Simulation summary

[r2SCAN+rVV10 with HSE06 band edges] cubic ThN(100) on cubic MgS(100), fit 2 (remark: this method failed a lab check: a barrier's change between two metals on one substrate): Ec − EF at the interface = 0.595 eV, EF − Ev at the interface = 3.24 eV
[r2SCAN+rVV10 with HSE06 band edges] cubic Au(100) on hexagonal CdSe(10-10), fit 4 (remark: this method failed a lab check: a barrier's change between two metals on one substrate): Ec − EF at the interface = 0.274 eV, EF − Ev at the interface = 1.18 eV; vs experiment: Au on CdSe: Schottky barrier for electrons = 0.49 eV (300 K, vacuum cleaved, photoresponse)
[r2SCAN+rVV10 with HSE06 band edges] Cu3Au(111) on HfO2(210) (polar orthorhombic hafnia structure): Ec − EF at the interface = 2.81 eV
[r2SCAN with HSE06 band edges] interface between RhSi and SiGe(110): Ec − EF at the interface = 0.813 eV, EF − Ev at the interface = 0.221 eV